| formula | symmetry | case | method | a-axis lattice constant [angstrom] | lattice constant b [angstrom] | cell length c [angstrom] | volumetric mass density [g/cm^3] | average nearest-neighbor distance ⟨dNN⟩ [angstrom] | smallest first-neighbour distance of zirconium [angstrom] |
|---|---|---|---|---|---|---|---|---|---|
| orthorhombic HfZr3O8 | C222 | +3% (100) biaxial strain | DFT-LDA | 5.392 | 10.87 | 5.781 | 5.688 | 2.051 | 2.057 |